Cl substituting for Ni at the Σ9 (221)[1-10] symmetric tilt grain boundary in CsCl-type NiAl, one solute atom per 0.74 nm²; RPBE (remark: not checked against measurements); min E_seg vs. substitutional solute in bulk NiAl (E_seg < 0: segregation favored): -1.03 eV